First-principles data

compound	system	method	remark	transition level above valence band of 4H-SiC (-3/-4) [eV]
a Si vacancy near the interface of SiO2 on the polar faces of 4H-SiC (model 4)	6.4 Å into the 4H-SiC from interface 2, the C face, (000-1), of 4H-SiC against SiO2, at a site bonded to 4 C	HISS	one site in one model; one charge is only metastable; the same calculation in HSE06 missed its lab check	3.75